MgRuSn2 [P42/mnm] was studied in r²SCAN, where its net magnetic moment equals 0.00 μB/atom.
Within r2SCAN+rVV10, monoclinic CoSb2 is found to have a formation energy of -0.11 eV/atom. When it is measured, the formation enthalpy is -54 kJ/mol (298 K).
Within r2SCAN+rVV10, Mg2HgCdSe4 [I-42m] is found to have a lattice thermal conductivity in its best direction at 300 K by the Boltzmann equation in r2SCAN of 2.23 W/(m K).
AgGaSeS [Cc] was studied in r2SCAN+rVV10, where its density equals 5.27 g/cm³, its energy above competing phases equals 3 meV/atom and its cohesive energy equals 3.56 eV/atom.
Sc2TiPt3 [Immm] was studied in r²SCAN, where its bulk modulus equals 156 GPa.
Ba4OF3 [R-3m] was studied in r²SCAN, where its bulk modulus equals 39 GPa.
Within r²SCAN, KSc(CO3)2 [R-3] is found to have a formation energy of -2.27 eV/atom.
Ba3SrMg4F16 [Cm] was studied in r²SCAN, where its lattice thermal conductivity along a at 300 K by the Boltzmann equation in r2SCAN equals 1.14 W/(m K), its lattice thermal conductivity along b at 300 K by the Boltzmann equation in r2SCAN equals 1.34 W/(m K), its lattice thermal conductivity along c at 300 K by the Boltzmann equation in r2SCAN equals 1.31 W/(m K), its free path beyond which half of the heat is carried at 300 K by the Boltzmann equation in r2SCAN equals 7.6 nm, its mean lattice thermal conductivity with one isotope of each element at 300 K by the Boltzmann equation in r2SCAN equals 1.23 W/(m K) and its share of the heat-carrying phonons' scattering that is by four-phonon collisions at 300 K by the Boltzmann equation in r2SCAN equals 19.0 %.